DFT results

a-InZnO (In:Zn = 5:1), 13 O atoms (those within 4 Å of the defect) at an O vacancy holding one H (charge +1; as H on metal; the missing O was bonded to 2 In and 1 Zn; nearest metals Zn at 1.9 Å, In at 2.2 Å, In at 2.5 Å, Zn at 3.2 Å and In at 3.2 Å)
functional: r2SCAN
remark: not checked against measurements; a learned potential made the glass; without the cell's charged background, about 0.2 eV higher per unit of positive charge
mean initial-state O 1s binding-energy shift (relative to the same atoms without the defect): 0.10 eV